wurtzite aluminum nitride [#186], iridium incorporated on the aluminum sublattice, charge +1, spin 1/2, about C1 symmetry, nucleus: N with 3 Al at 1.87 to 1.92 Å and 1 Ir at 1.97 Å, 1.97 Å from the atom with the most spin
functional: HSE06 hybrid DFT
principal component of A(¹⁴N) with the smallest absolute value: 2.83 MHz
¹⁴N A-tensor eigenvalue of intermediate magnitude: 4.15 MHz
¹⁴N HFC tensor principal value of greatest magnitude: 23.1 MHz
core-polarization contribution to the ¹⁴N isotropic hyperfine coupling constant: -5.21 MHz